When Rb$_{4}$Ga$_{4}$Ge$_{19}$ (P$\bar{4}$3n) is calculated with r2SCAN meta-GGA, the crystal density is 5.26 g/cm³, the formation energy with respect to competing phases is -73 meV atom⁻¹ and the E$_{coh}$ is 3.45 eV/atom.
We ran GGA-PBEsol on Ir$_{2}$GaGe (Pmn2$_{1}$) and found that its crystal density is 14.20 g/cm³, its formation energy with respect to competing phases is 91 meV atom⁻¹ and its density of states at the Fermi level is 0.58 per eV per atom.
Measurements on YVO4 (I41/amd) find a density of 4.23 g/cm³ (single crystal, 300 K). We ran r2SCAN meta-GGA on yttrium orthovanadate (I4$_{1}$/amd) and found that its crystal density is 4.24 g/cm³, its formation energy with respect to competing phases is -203 meV atom⁻¹ and its E$_{coh}$ is 6.64 eV/atom.
We ran r2SCAN meta-GGA on Li$_{3}$Mg$_{2}$ZnAs$_{3}$ (I$\bar{4}$m2) and found that its crystal density is 3.55 g/cm³, its formation energy with respect to competing phases is 12 meV atom⁻¹ and its E$_{coh}$ is 2.82 eV/atom.
When Ge$_{2}$TeI$_{2}$ (R$\bar{3}$m) is calculated with r2SCAN+D4, the crystal density is 5.44 g/cm³ and the formation energy with respect to competing phases is 38 meV atom⁻¹.
We ran r2SCAN+rVV10 on Cs4Te3SeS2 (P1) and found that its crystal density is 4.53 g/cm³.
When WOF6 (Cm) is calculated with r2SCAN+U+rVV10, the crystal density is 4.57 g/cm³ and the formation energy with respect to competing phases is 317 meV atom⁻¹.
We ran r2SCAN+rVV10 on AgSn2As3 (Cc) and found that its crystal density is 5.77 g/cm³, its formation energy with respect to competing phases is 39 meV atom⁻¹, its E$_{coh}$ is 3.24 eV/atom and its density of states at the Fermi level is 0.02 per eV per atom.
In the lab, LiGaO2 (orthorhombic, class 2mm, Pna21) shows a density of 4.19 g/cm³. When lithium gallate (P2$_{1}$2$_{1}$2$_{1}$) is calculated with r2SCAN meta-GGA, the crystal density is 4.16 g/cm³, the formation energy with respect to competing phases is 9 meV atom⁻¹ and the E$_{coh}$ is 4.73 eV/atom.
When Mg$_{3}$Hf$_{5}$N$_{8}$ (R$\bar{3}$m) is calculated with r2SCAN meta-GGA, the crystal density is 9.96 g/cm³, the formation energy with respect to competing phases is 21 meV atom⁻¹ and the density of states at the Fermi level is 0.13 per eV per atom.
Experimentally, PbTiO3 (P4mm) has a density of 8.014 g/cm³ (perovskite, from unit-cell volume). When tetragonal perovskite lead titanate is calculated with r2SCAN meta-GGA, the crystal density is 7.60 g/cm³, the formation energy with respect to competing phases is -27 meV atom⁻¹ and the E$_{coh}$ is 5.75 eV/atom.
In the lab, NiO (Fm-3m) shows a density of 6.898 g/cm³ (bunsenite, mineral, specific gravity). When nickel oxide (Fm$\bar{3}$m) is calculated with r2SCAN+U, the crystal density is 6.78 g/cm³ and the formation energy with respect to competing phases is -93 meV atom⁻¹.
Measurements on ScC (Fm-3m) find a density of 3.59 g/cm³. When scandium monocarbide (P$\bar{6}$m2) is calculated with GGA-PBEsol, the crystal density is 3.85 g/cm³ and the density of states at the Fermi level is 0.32 per eV per atom.
We ran r2SCAN+rVV10 on Ag$_{3}$Cd$_{3}$Ga$_{11}$Te$_{20}$ (R3) and found that its crystal density is 5.89 g/cm³, its formation energy with respect to competing phases is 23 meV atom⁻¹ and its E$_{coh}$ is 2.99 eV/atom.
When HfZrN$_{2}$ (P4/mmm) is calculated with r2SCAN meta-GGA, the crystal density is 10.47 g/cm³, the formation energy with respect to competing phases is 63 meV atom⁻¹, the E$_{coh}$ is 7.34 eV/atom and the density of states at the Fermi level is 0.31 per eV per atom.
We ran r2SCAN meta-GGA on NaLaSn$_{2}$(P$_{2}$S$_{6}$)$_{2}$ (P1) (spin polarisation off) and found that its crystal density is 3.23 g/cm³ and its E$_{coh}$ is 3.80 eV/atom.
When NaC$_{4}$ (P$\bar{1}$) is calculated with r2SCAN+rVV10, the crystal density is 1.59 g/cm³, the formation energy with respect to competing phases is 11 meV atom⁻¹, the E$_{coh}$ is 6.38 eV/atom and the density of states at the Fermi level is 0.16 per eV per atom.
We ran HSE06+D3 on BiGa2Te2 (R3m) and found that its crystal density is 6.68 g/cm³ and its formation energy with respect to competing phases is 42 meV atom⁻¹.
When Mn$_{2}$Ti$_{3}$GeO$_{12}$ (Cmm2) is calculated with r2SCAN+U, the crystal density is 4.84 g/cm³.
We ran r2SCAN meta-GGA on Ti$_{7}$Cd$_{3}$C$_{4}$ (R$\bar{3}$m) and found that its crystal density is 6.00 g/cm³, its formation energy with respect to competing phases is 42 meV atom⁻¹, its E$_{coh}$ is 5.41 eV/atom and its density of states at the Fermi level is 0.34 per eV per atom.
We ran r2SCAN meta-GGA on Ti$_{2}$FeNiAs$_{2}$ (I$\bar{4}$2d) and found that its crystal density is 6.85 g/cm³, its formation energy with respect to competing phases is 1 meV atom⁻¹ and its E$_{coh}$ is 4.83 eV/atom.
We ran r2SCAN meta-GGA on RbAuAl$_{2}$Te$_{4}$ (C2/c) and found that its crystal density is 4.80 g/cm³ and its E$_{coh}$ is 3.17 eV/atom.
We ran r2SCAN meta-GGA on Al2TiSn3Ta2O16 (P2) and found that its crystal density is 6.89 g/cm³, its formation energy with respect to competing phases is 52 meV atom⁻¹ and its E$_{coh}$ is 6.13 eV/atom.
We ran r2SCAN+rVV10 on In$_{4}$SbTe$_{3}$ (Pm$\bar{3}$m) and found that its crystal density is 6.86 g/cm³, its formation energy with respect to competing phases is 48 meV atom⁻¹, its E$_{coh}$ is 2.92 eV/atom and its density of states at the Fermi level is 0.32 per eV per atom.